DFT results

(001) B1 scandium mononitride surface, 9.0 Å slab | PBE+D2 (remark: doubtful: it includes the strain energy of another functional's geometry) | surface energy: 1.58 J/m²
(001) NaSi$_2$ surface (P4$_1$32), 4.8 Å slab | rSCAN (remark: doubtful: it includes the strain energy of another functional's geometry) | surface energy: 0.68 J/m²
(100) NiFe$_4$ surface (C2/m), 17.5 Å slab | MACE-MPA-0 (machine-learned potential) | surface energy: 2.75 J/m²
tungsten mononitride (WN) (P6$_3$mc), (10-10) surface, 7.5 Å slab | PBE (remark: doubtful: it includes the strain energy of another functional's geometry) | surface energy: 1.33 J/m²
(010) monoclinic dicopper tin trisulfide surface, 5.7 Å slab | SCAN (remark: doubtful: it includes the strain energy of another functional's geometry) | surface energy: 0.50 J/m²
(111) Ti$_2$Ni surface (Fm-3m), 10.0 Å slab | PBE (remark: doubtful: it includes the strain energy of another functional's geometry) | surface energy: 1.54 J/m²
ZrV2CN2 (P3m1), (11-20) surface, 6.1 Å film | PET-OMat-S (machine-learned potential) | surface energy: 2.03 J/m²
(11-20) GaInS$_3$ surface (R3c), 12.7 Å slab | MACE-MPA-0+D3(BJ) (machine-learned potential) | surface energy: 0.42 J/m²